Q: What does r2SCAN+rVV10 give for NbOI₂-type TaOFCl monolayer, Cl/F bridge-ordered, metals dimerized across Cl (structural relaxation initialized in a polar state) (remark: not checked against measurements; it has no polar well)?
A: The repeat distance along the metal-oxygen chains is 3.826 Å, the lattice parameter along the halogen-bridged axis is 6.184 Å, the vertical distance between the topmost and bottommost atoms is 3.91 Å and the metal dimerization Δ = d_long − d_short of the M–M distances across the halogen bridges is 0.442 Å.